* AlCl2F adsorbed on Al/Rh-terminated RhAl(110): rev-vdW-DF2 (remark: some starts fell apart, so it may be short-lived) ΔZPE_ads 0.02 eV, q_Bader(ads) -0.20 e, adsorbate-induced work function change, one adsorbate per 1.01 nm² 0.71 eV, maximum harmonic vibrational wavenumber of the adsorbate 544 1/cm